Simulation summary

Crystal & Symmetry & Theory & Remark & Result \\
\hline
BaSrHf2O6 & R3m & BEEF-vdW & doubtful & atomic volume 14.6 Å³ per atom \\
Ti2HfMoC4 & C2/m & optB88-vdW & doubtful: it includes the strain energy of another functional's geometry & formation energy per atom -0.77 eV/atom \\